Calculated properties

Compound, Symmetry, Case, Method, Ir Mössbauer isomer shift with respect to iridium metal [mm/s]
Ir2MgO6, P4_2/mnm, Mössbauer signal from 193Ir nuclei, r2SCAN, 0.01
Al2PtPd2IrTi2, P-4m2, Mössbauer signal from 193Ir nuclei, r2SCAN, 1.15
Rh6IrCu, C2/m, 193Ir Mössbauer spectrum, r2SCAN, 0.83
IrW2V5, I4/mmm, Mössbauer signal from 193Ir nuclei, r2SCAN, 1.84
In4Ir2Zr5, Pbam, Mössbauer signal from 193Ir nuclei, r2SCAN, 1.75
CaRhIr2Ga4, R-3m, 193Ir Mössbauer spectrum, r2SCAN, -0.21
Co4NiIr4, I4/mmm, 193Ir Mössbauer spectrum, r2SCAN, 0.86
HfIrPdZn, I-4m2, 193Ir Mössbauer spectrum, r2SCAN, 0.50